Simulation summary

crystal; system; theory; remark; result
tetragonal CoGa3(100)/cubic Al(100); -; r2SCAN+rVV10; -; "work of separation 2.33 J/m²; shortest distance across 2.47 Å; contact potential -0.15 eV"
Cmcm ScSi(010) on R-3c Ga2O3(10-11); -; r2SCAN+rVV10; this method failed a lab check: work of separation; work of separation 2.21 J/m²
Ag(111)/monolayer GaTe junction; -; r2SCAN+rVV10 with HSE06 band edges; this method failed a lab check: a barrier's change between two contacts, against spectra; "electron barrier 0.449 eV; hole barrier 1.673 eV"
MoIr/N-terminated diamond(111) contact; -; r2SCAN with HSE06 band edges; this method failed its lab check; "electron barrier 1.79 eV; hole barrier 3.51 eV"
SrZr0.75Ti0.25O3/PbZrO3 on PbZrO3(001); -; a dielectric-dependent hybrid+SOC; this method failed a lab check: barrier for electrons; electron barrier from the first layer into the second -0.145 eV
P42/nmc ZrO2(001) on Fm-3m Ni(100); -; r2SCAN+rVV10; this method missed its lab check; "static permittivity of the film's bulk crystal along the normal 18.1; electronic permittivity of the film's bulk crystal along the normal 4.73"
cubic ZnSe(110) covered by monoclinic Ca3WO6(010); -; r2SCAN+rVV10 with HSE06 band edges; -; "valence offset (film less substrate) -2.35 eV; conduction offset (film less substrate) -0.07 eV"
IrGa/InAs(001) contact; -; r2SCAN with HSE06 band edges; this method failed its lab check; "electron barrier -0.51 eV; hole barrier 0.76 eV"
a-Ho0.8Sn0.2O1.6 deposited on 4H-SiC; -; dielectric-dependent PBE0; "a learned potential made the glass; 4f levels left out"; calculated insulator gap 4.774 eV
C49-TiSi2(021) contact to Si(110) with interstitial oxygen at the interface; 1.19×10¹⁴ cm⁻²; r²SCAN; "another sort of site lies lower; an idealized interface; this method failed its lab check"; "electron barrier 0.37 eV; hole barrier 0.41 eV"
In(101) on LaPO4(001) (monazite structure); -; r2SCAN+rVV10 with HSE06 band edges; -; electron barrier 2.91 eV
Pm-3m Ni3Si(110) on I-42d CuAlTe2(110); -; r2SCAN+rVV10 with HSE06 band edges; this method failed a lab check: a barrier's change between two metals on one substrate; "electron barrier 1.29 eV; hole barrier 0.82 eV"